At the transition-state theory on ωB97M-V//PBE0-D3(BJ) level, the gas-phase reaction PH2(OH) → PH + H2O (remark: not checked against measurements; the products need a change of spin) shows a log10 of the high-pressure rate constant in s⁻¹ (200 °C) of -16.6, a log10 of the high-pressure rate constant in s⁻¹ (300 °C) of -11.3 and a log10 of the high-pressure rate constant in s⁻¹ (400 °C) of -7.6.